DFT results

## Al2MnWO8 (Cmmm), neutral Al-on-W antisite, 48-atom cell
HSE06 results
calculated largest spacing between adjacent energy levels near the Fermi level: 0.777 eV
calculated gap between the highest occupied and lowest unoccupied levels: 0.000 eV
net spin magnetic moment per cell: 9 μB
highest spin moment of any atom: 2.925 μB

## Y6Zn5Sn (Immm), Sc substituting for Y (next to 1 Sn, 6 Y and 7 Zn), 16.7% Sc
r²SCAN+D3(BJ) results
mean density of states in a window of roughly ±0.4 eV centred on E$_{F}$: 0.643 states/eV per atom

## Ag$_{3}$S$_{8}$Ti$_{3}$ (R$\bar{3}$m), neutral native Ti interstitial, 28-atom host supercell
r2SCAN results
largest atomic shift in the host crystal: 1.051 Å

## Br$_{2}$Cl$_{4}$Cs$_{2}$Mo (I4/mmm), Ba atom occupying a Cs lattice site, 1/8 substitution
r2SCAN results
net spin magnetic moment per cell: 9 μB
highest spin moment of any atom: 1.705 μB

## dirubidium oxide (Rb$_{2}$O), thin (10$\bar{1}$0)-oriented layer, about 14 Å thick, with potassium in place of the outermost rubidium
PBEsol results
ionization energy: 1.83 eV

## InSnSr$_{2}$ (Fm$\bar{3}$m)
PET-OMat-S (machine-learned potential) results
formation energy: -0.52 eV per atom

## Sn$_{2}$Te$_{3}$ (Pnma), two-dimensional (2D) nanosheet, N = 2 layers
HSE12 results
calculated E$_{gap}$: 0.00 eV

## Mg$_{2}$S$_{4}$TeZn$_{3}$(11$\bar{2}$0) (R3m), 5.9 Å thick film
N12 results
electron affinity: 3.06 eV

## Ti3Fe2Pd, (110) film, about 8 Å thick (on the ordered crystal's own axes)
AM05 results
work function: 3.82 eV

## CeZn$_{5}$ (P6/mmm), neutral H interstitial, 36-site supercell, μ_Ce at the Ce-rich limit
PET-OMat-S (machine-learned potential) results
E$_{f}$: -0.03 eV

## monoclinic KZrSe2F (P21/m, #11)
HSE06 results
formation energy: -2.17 eV per atom

## Ta2Mo2S3Se5 (P3m1), neutral S-on-Mo antisite (site 1 of 2), 36-atom cell
r²SCAN+rVV10 results
avg. 1NN radial relaxation around the defect (+ outward, − inward): 0.132 Å
largest atomic shift in the host crystal: 0.221 Å

## monoclinic Ge4SeTe2S (Cm)
HSE06 results
remark: doubtful
onset of the high-absorption region (α ≥ 10/μm): 1.071 eV
reflectivity R(λ = 589 nm): 67.72 %
RI at 589 nm: 5.832
589 nm extinction coefficient: 5.059
RI at 193 nm: 1.340
193 nm extinction coefficient: 2.315

## NiSnTe$_{4}$ (P2/m), neutral vacancy on the Te sublattice (next to 2 Ni), 24-atom host supercell
r2SCAN results
mean density of states in a window of roughly ±0.4 eV centred on E$_{F}$: 0.476 states/eV per atom

## Sr2MgCu3As4 (P-4m2), Al substituting for As (site 2 of 3), 1 in 16
r2SCAN results
mean density of states in a window of roughly ±0.4 eV centred on E$_{F}$: 0.178 states/eV per atom

## Al$_{2}$CuSc$_{3}$, thin (101)-oriented layer, approx. thickness: 12 Å, orientation: {310} (parent cubic basis)
HSEsol results
calculated E$_{gap}$: 0.00 eV

## AlAu$_{5}$Pd$_{6}$ (Immm), neutral vacancy on the Pd sublattice (next to 1 Al, 7 Au and 5 Pd), 24-atom cell, chemical potentials of the pure elements
HSE06 results
remark: doubtful: it includes the strain energy of another functional's geometry
E$_{f}$: 1.17 eV

## alpha-nickel molybdate, Re atom occupying a Mo lattice site (site 2 of 2), 1/4 substitution
HSE06 results
remark: doubtful
calculated largest spacing between adjacent energy levels near the Fermi level: 2.959 eV
calculated gap between the highest occupied and lowest unoccupied levels: 0.000 eV
net spin magnetic moment per cell: 7 μB
highest spin moment of any atom: 1.717 μB
expt.: undoped NiMoO4 (C2/m): band gap 2.2 eV

## F$_{6}$GaIn$_{2}$Na (Fm$\bar{3}$m), Al atom occupying a Ga lattice site, 1/4 substitution
HSE06 results
substitution energy: -3.58 eV

## Ca$_{2}$CuLa (P4mm), Au atom occupying a Cu lattice site, 1/8 substitution
BEEF-vdW results
remark: doubtful: it includes the strain energy of another functional's geometry
substitution energy: -1.30 eV

## Cu$_{4}$PdSb$_{3}$Sr$_{2}$ (C222), As atom occupying a Sb lattice site (4-fold site), 1/9 substitution
PBEsol results
substitution energy: 0.00 eV

## Rh3PtTe8 (C2/m), neutral B interstitial, 36-atom cell, from the pure elements
HSE06 results
remark: doubtful: it includes the strain energy of another functional's geometry
E$_{f}$: 1.75 eV

## Bi$_{2}$Ca$_{2}$Cd(010) (Cmc2$_{1}$), 17.5 Å thick film
vdW-DF3-opt1 results
electron affinity: 3.13 eV

## Ca$_{4}$CdN$_{4}$Zn (Cmmm)
PET-OMAD-S (machine-learned potential) results
B$_{0}$: 82 GPa

## Te$_{4}$VZr (P2/m), two-dimensional (2D) nanosheet, N = 2 layers
HSE06+D3(BJ) results
remark: doubtful
mean density of states in a window of roughly ±0.2 eV centred on E$_{F}$: 0.240 states/eV per atom
near-E$_{F}$ spin polarization: 28.32 %

## SSe$_{5}$Zr$_{3}$ (P31m), two-dimensional (2D) nanosheet, N = 2 layers
LDA results
electron affinity: 5.47 eV

## Pd$_{4}$W (I4/m)
EAM (force field) results
Voigt–Reuss–Hill shear modulus: 35.32 GPa
VRH Young's modulus: 98.66 GPa
stiffness matrix element C11: 197.0 GPa
stiffness matrix element C12: 135.4 GPa
stiffness matrix element C13: 147.5 GPa
stiffness matrix element C33: 177.7 GPa

## Br$_{2}$Cl$_{4}$NbRb$_{2}$ (I4/mmm)
TPSS results
remark: doubtful: it includes the strain energy of another functional's geometry
formation energy: -1.54 eV per atom

## MgS$_{2}$SeZn$_{2}$(100) (Imm2), 5.8 Å thick film
PBEsol results
surface energy σ: 0.52 J/m²

## ordered Zr$_{0.5}$Hf$_{0.5}$O$_{2}$ (I4$_{1}$/a)
r2SCAN results
stiffness matrix element C44: 24.51 GPa
polycrystalline Poisson's ratio ν (Hill average): 0.344

## In$_{4}$S$_{2}$Se$_{3}$Te, neutral vacancy on the Se sublattice (site 2 of 3) in a sheet, 20-atom host supercell
PBEsol+D3(BJ) results
remark: doubtful
ionization energy: 5.92 eV

## AuLiP$_{2}$ (C2/m)
TM results
remark: doubtful: it includes the strain energy of another functional's geometry
formation energy: -0.26 eV per atom